{"compound": "rock salt AlN", "system": "(001)-oriented surface, 10.1 Å slab", "method": "r2SCAN", "mean distance to the nearest neighbour [Å]": 2.006, "distance between the film's outermost nuclei [Å]": 8.146, "shortest distance between two atoms [Å]": 1.989}
{"compound": "O₂Ti", "space_group": "P3₁21, #152", "system": "(101̄1)-oriented surface, 7.8 Å slab", "method": "PBEsol", "mean distance to the nearest neighbour [Å]": 1.808, "distance between the film's outermost nuclei [Å]": 5.212, "shortest distance between two atoms [Å]": 1.796}
{"compound": "CdZn4S5", "space_group": "R3m", "system": "(11-20) surface, 3.8 Å film", "method": "PBEsol", "mean distance to the nearest neighbour [Å]": 2.261, "distance between the film's outermost nuclei [Å]": 2.576, "shortest distance between two atoms [Å]": 2.235}
{"compound": "skippenite (Bi₂Se₂Te)", "space_group": "R3̄m, #166", "system": "ultrathin sheet, layer count 2", "method": "PBE+D3(BJ)", "mean distance to the nearest neighbour [Å]": 2.945, "height between the outermost atoms [Å]": 16.98, "mean spacing of the layers [Å]": 9.694}
{"compound": "Heusler FeCo2Ge", "space_group": "Fm-3m", "system": "(110) surface, 6.0 Å film", "method": "PBEsol", "mean distance to the nearest neighbour [Å]": 2.392, "distance between the film's outermost nuclei [Å]": 4.225, "shortest distance between two atoms [Å]": 2.345}
{"compound": "As₂Ga₃Sb", "space_group": "Imm2, #44", "system": "(010)-oriented surface, 18.6 Å slab", "method": "PBEsol", "mean distance to the nearest neighbour [Å]": 2.482, "distance between the film's outermost nuclei [Å]": 16.96, "shortest distance between two atoms [Å]": 2.451}
{"compound": "Al4P2AsSb", "space_group": "Cm", "system": "(010) surface, 8.1 Å film", "method": "PBE", "mean distance to the nearest neighbour [Å]": 2.411, "distance between the film's outermost nuclei [Å]": 7.223, "shortest distance between two atoms [Å]": 2.342}
{"compound": "Cu₂Ge₂La", "space_group": "I4/mmm, #139", "system": "(100)-oriented surface, 8.5 Å slab", "method": "PBE", "mean distance to the nearest neighbour [Å]": 2.589, "distance between the film's outermost nuclei [Å]": 6.692, "shortest distance between two atoms [Å]": 2.423}
{"compound": "YScInN3", "space_group": "I4mm", "system": "(110) surface, 7.0 Å film", "method": "r2SCAN", "mean distance to the nearest neighbour [Å]": 2.255, "distance between the film's outermost nuclei [Å]": 4.846, "shortest distance between two atoms [Å]": 2.172}
{"compound": "C₄Ti₂WZr", "space_group": "R3̄m, #166", "system": "(112̄0)-oriented surface, 7.8 Å slab", "method": "PBEsol", "mean distance to the nearest neighbour [Å]": 2.089, "distance between the film's outermost nuclei [Å]": 6.333, "shortest distance between two atoms [Å]": 2.003}
{"compound": "CdN₂Si", "space_group": "R3m, #160", "system": "(112̄0)-oriented surface, 6.3 Å slab", "method": "PBEsol", "mean distance to the nearest neighbour [Å]": 1.808, "distance between the film's outermost nuclei [Å]": 5.620, "shortest distance between two atoms [Å]": 1.646}
{"compound": "As₂BaCu₂", "system": "thin (101)-oriented layer, around 8 Å in thickness, indices relative to the ordered structure's axes, outermost As exchanged for Bi", "method": "PBEsol", "mean distance to the nearest neighbour [Å]": 2.617, "height between the outermost atoms [Å]": 7.697, "distance from a replaced site to the nearest atom of the rest of the film [Å]": 2.623}
{"compound": "SiTi₂Zn", "space_group": "Pmmm, #47", "system": "(110)-oriented surface, 4.5 Å slab", "method": "PBE", "mean distance to the nearest neighbour [Å]": 2.638, "distance between the film's outermost nuclei [Å]": 2.949, "shortest distance between two atoms [Å]": 2.554}
{"compound": "wurtzite InP", "space_group": "P63mc", "system": "(10-10) surface, 14.6 Å film", "method": "PBE", "mean distance to the nearest neighbour [Å]": 2.547, "distance between the film's outermost nuclei [Å]": 12.67, "shortest distance between two atoms [Å]": 2.471}
{"compound": "hexagonal GaTe", "space_group": "P63/mmc", "system": "sheet, 1 layer", "method": "PBE+D3(BJ)", "mean distance to the nearest neighbour [Å]": 2.563, "height between the outermost atoms [Å]": 5.013, "lattice constant a [Å]": 4.077}
{"compound": "GaP₆Sb", "space_group": "R3m, #160", "system": "(112̄0)-oriented surface, 7.3 Å slab", "method": "PBEsol", "mean distance to the nearest neighbour [Å]": 2.282, "distance between the film's outermost nuclei [Å]": 6.630, "shortest distance between two atoms [Å]": 2.192}